Calculated properties

[PBEsol] Mo diffusion along the Σ11 (113)[1-10] symmetric tilt grain boundary in fcc Ir (remark: the same calculation in r2SCAN missed its lab check): Arrhenius activation energy for diffusion along [1-10], including any point-defect formation term = 3.05 eV, Arrhenius activation energy for diffusion along [33-2], including any point-defect formation term = 4.45 eV, change in diffusion activation energy from bulk to boundary (direction of lowest activation energy) = -1.92 eV, lowest grain-boundary diffusion activation energy relative to bulk, including the segregation energy = -1.96 eV
[r2SCAN] N diffusion along the Cu(111)/O-terminated α-quartz SiO2(0001) coincidence interface, 4:1 surface unit cells, twist angle 0°, in-plane strain in SiO2 of 2.8% and 2.8% (remark: this method missed its lab check; an idealized interface; some host atoms leave their sites in the lowest form): Arrhenius activation energy for diffusion along [-101], including any point-defect formation term = 0.72 eV, Arrhenius activation energy for diffusion along [1-21], including any point-defect formation term = 0.72 eV, change in diffusion activation energy from bulk to boundary (direction of lowest activation energy) = -0.36 eV, lowest grain-boundary diffusion activation energy relative to bulk, including the segregation energy = -0.99 eV
[RPBE] Cl GB diffusion, Σ13 (510)[001] symmetric tilt boundary in bcc Mo (remark: the same calculation in r2SCAN missed its lab check): Arrhenius activation energy for diffusion along [001], including any point-defect formation term = 1.26 eV
[RPBE] Ca diffusion in bulk Rh (remark: the same calculation in r2SCAN missed its lab check): Q (formation + migration) = 2.91 eV